Simulation summary

CoPtNi6 (P4/mmm), neutral Pt-on-Co antisite, 32-atom cell by r²SCAN -> density of states within about 0.4 eV of the Fermi energy 1.097 states/eV per atom, spin polarization near the Fermi level -70.87 %, total magnetic moment per cell 25.34 μ_B, maximum local spin moment 2.041 μ_B
CdHg3Zn4Te8 (Pmm2), Al substituting for Hg (site 2 of 2), 1 in 6 by HSE06 (remark: doubtful: it includes the strain energy of another functional's geometry) -> substitution energy E_sub 0.4 eV